Computed values

r2SCAN+rVV10 run on Cs2PdI2Br4 in I4/mmm finished: hole mass (in the ab plane) = 1.2 m_e, hole mass (along c) = 1.1 m_e